crystal & system & functional & remark & result \\
\hline
amorphous SiO2 with 4.1 OH per nm² & etch step (*O)2Si(OH)2 + HF(g) + NH3(g) → (*O)SiF(OH)2 + *OH + NH3(g) (HF breaking the Si-O back bond, with NH3 as the proton's relay), at a site where one Si atom starts bonded to O at 1.60, O at 1.63, O at 1.64, O at 1.64 Å, 1.45 nm² cell & ωB97M-V//r2SCAN+rVV10 with a CCSD(T) cluster correction & not checked against measurements; a better way to the gas may need less; one patch of a glass that a learned potential made; one site of one small amorphous model; the surface is metastable, as it has a lower form & product desorption energy 0.66 eV \\
β-Si3N4(0001) with 6.0 × 10¹⁴ NH2/cm² and 6.0 × 10¹⁴ NH/cm² & etch step (*N)2(*NH)SiCl + HCl(g) + H2O(g) → (*N)(*NH)SiCl2 + *NH + H2O(g) (HCl breaking the Si-N back bond (to *N), with H2O as the proton's relay), A_cell = 1.50 nm² & HSE06-D3(BJ)//r2SCAN+rVV10 & not checked against measurements; a better way to the gas may need less & desorption energy of the gas-phase product 0.46 eV \\